- V3Mo4 in R-3, Cr(Mo) (next to 2 Mo and 6 V), 1 in 16: DFT (LDA) (remark: doubtful: it includes the strain energy of another functional's geometry) ΔE_sub 0.31 eV
- Cd8SSe7 in P3m1, Zn substituting for Cd (site 7 of 8), 1 in 24: PET-OMat-S (machine-learned potential) ΔE_sub -0.15 eV
- Cd2MnSbO6 in C2/m, Hg(Cd), 1 in 8: hybrid DFT (HSE06) (remark: not the ground state) ΔE_sub 2.01 eV
- MoCuAl4 in P4/mmm, vanadium substitutional on Mo, 1 in 4: hybrid DFT (HSE06) ΔE_sub -0.65 eV
- CaGa2As2O7 in R32, S(O) (2-fold site), 1 in 21: r2SCAN+rVV10 ΔE_sub 2.57 eV
- ordered In0.5Ga0.5As in Amm2, Se(As) (next to 1 As and 5 In), 1 in 24: DFT-PBEsol ΔE_sub -0.48 eV
- Nb2Pd in P4/nmm, Ta(Nb) (next to 13 Nb and 1 Pd), 1 in 16: rev-vdW-DF2 (remark: doubtful: it includes the strain energy of another functional's geometry) ΔE_sub 0.00 eV
- MgB7 (magnesium heptaboride) in C2/m, Sr(Mg) (2-fold site), 1 in 8: hybrid DFT (HSE06) ΔE_sub -0.85 eV
- A15-type V3Ge, Li(Ge), 1 in 8: DFT (r2SCAN) ΔE_sub 3.77 eV
- YRh2PtB in P2/m, Zr(Y), 1 in 6: DFT (r2SCAN) ΔE_sub 0.86 eV
- TiV3In2C2 in P3m1, Ta(Ti), 1 in 4: mBEEF (remark: doubtful: it includes the strain energy of another functional's geometry) ΔE_sub 0.66 eV
- NaCl-type scandium monophosphide, Te(P), 1 in 27: hybrid DFT (HSE06) (remark: doubtful: it includes the strain energy of another functional's geometry) ΔE_sub 0.45 eV
- cubic perovskite BaMoO3 in Pm-3m, Hf(Mo), 1 in 8: hybrid DFT (HSE06) (remark: doubtful) ΔE_sub -5.07 eV
- PtCu5 in Cm, Co(Cu) (site 5 of 5), 1 in 30: PET-OMat-S (machine-learned potential) ΔE_sub 0.62 eV
- W2RuSe4 in P-1, Br(Se) (site 3 of 4), 1 in 16: optB88-vdW (remark: doubtful: it includes the strain energy of another functional's geometry) ΔE_sub 0.30 eV
- Cs2HfBrI5 in I4mm, S(Br), 1 in 4: PET-OMat-S (machine-learned potential) ΔE_sub 1.60 eV